Crystal; Symmetry; System; Method; Result
GaZnBa; P6/mmm, No. 191; spin-orbit: if heavy; DFT (r2SCAN); "logarithmic moment ω_log of the Eliashberg spectral function at the r2SCAN level, after any spin-orbit correction 9.4 meV; clean-limit London penetration depth (r2SCAN, with any spin-orbit correction) 62 nm; intrinsic coherence length ξ_0 (r²SCAN, SOC-corrected where applicable) 452 nm; superconducting gap variation across the Fermi surface (r2SCAN, SOC-corrected where applicable) 53 %; product λ⟨ω²⟩ of EPC constant and mean square phonon frequency in r2SCAN, with any SOC correction 76 meV²"
NiCaBN; P4/nmm, No. 129; spin-orbit: if heavy; DFT (r2SCAN); "logarithmic moment ω_log of the Eliashberg spectral function at the r2SCAN level, after any spin-orbit correction 37.3 meV; intrinsic London penetration depth 96 nm; intrinsic coherence length ξ_0 (r²SCAN, SOC-corrected where applicable) 1482 nm; product λ⟨ω²⟩ of EPC constant and mean square phonon frequency in r2SCAN, with any SOC correction 929 meV²"
Ti5ON4; I4/m; spin-orbit: if heavy; DFT (r2SCAN); "logarithmic moment ω_log of the Eliashberg spectral function at the r2SCAN level, after any spin-orbit correction 30.9 meV; clean-limit London penetration depth (r2SCAN, with any spin-orbit correction) 45 nm; intrinsic coherence length ξ_0 (r²SCAN, SOC-corrected where applicable) 43 nm; superconducting gap variation across the Fermi surface (r2SCAN, SOC-corrected where applicable) 67 %; product λ⟨ω²⟩ of EPC constant and mean square phonon frequency in r2SCAN, with any SOC correction 1043 meV²; defect-free depairing current density j_dp 117 MA/cm²"
GeP3; R-3m; spin-orbit: if heavy; DFT (r2SCAN); "logarithmic moment ω_log of the Eliashberg spectral function at the r2SCAN level, after any spin-orbit correction 18.0 meV; clean-limit London penetration depth (r2SCAN, with any spin-orbit correction) 54 nm; intrinsic coherence length ξ_0 (r²SCAN, SOC-corrected where applicable) 3543 nm; product λ⟨ω²⟩ of EPC constant and mean square phonon frequency in r2SCAN, with any SOC correction 247 meV²"
AgRb3; P21/m, No. 11; spin-orbit: if heavy; DFT (r2SCAN); "logarithmic moment ω_log of the Eliashberg spectral function at the r2SCAN level, after any spin-orbit correction 3.5 meV; twice the first moment of the Eliashberg function α²F(ω) 3 meV²"
Rh2CaAs2; I4/mmm, No. 139; spin-orbit: if heavy; DFT (r2SCAN); "logarithmic moment ω_log of the Eliashberg spectral function at the r2SCAN level, after any spin-orbit correction 8.8 meV; clean-limit London penetration depth (r2SCAN, with any spin-orbit correction) 103 nm; intrinsic coherence length ξ_0 (r²SCAN, SOC-corrected where applicable) 73 nm; superconducting gap variation across the Fermi surface (r2SCAN, SOC-corrected where applicable) 72 %; product λ⟨ω²⟩ of EPC constant and mean square phonon frequency in r2SCAN, with any SOC correction 123 meV²"
MoTi4N2; I4/mmm, No. 139; spin-orbit: if heavy; DFT (r2SCAN); "logarithmic moment ω_log of the Eliashberg spectral function at the r2SCAN level, after any spin-orbit correction 20.5 meV; clean-limit London penetration depth (r2SCAN, with any spin-orbit correction) 55 nm; intrinsic coherence length ξ_0 (r²SCAN, SOC-corrected where applicable) 47 nm; superconducting gap variation across the Fermi surface (r2SCAN, SOC-corrected where applicable) 99 %; product λ⟨ω²⟩ of EPC constant and mean square phonon frequency in r2SCAN, with any SOC correction 632 meV²"
ZnCa4Si7; P-6m2, No. 187; spin-orbit: if heavy; DFT (r2SCAN); "logarithmic moment ω_log of the Eliashberg spectral function at the r2SCAN level, after any spin-orbit correction 12.5 meV; clean-limit London penetration depth (r2SCAN, with any spin-orbit correction) 71 nm; intrinsic coherence length ξ_0 (r²SCAN, SOC-corrected where applicable) 24 nm; superconducting gap variation across the Fermi surface (r2SCAN, SOC-corrected where applicable) 56 %; product λ⟨ω²⟩ of EPC constant and mean square phonon frequency in r2SCAN, with any SOC correction 509 meV²"